Simulation summary

With LAK on r²SCAN geometries, we obtain for an O atom (bonded to 4 Zn; 3.13 Å from the defect) at an O vacancy (charge 0; the missing O was bonded to 2 In and 2 Zn; nearest metals In at 1.6 Å, In at 1.9 Å, Zn at 2.3 Å, Zn at 2.7 Å and Zn at 2.9 Å) in amorphous mixed oxide of indium, gallium and zinc in the atomic proportions 5:1:6 (remark: such values missed their lab check; a learned potential made the glass) a nuclear quadrupole coupling constant C_Q of ¹⁷O of 1.67 MHz.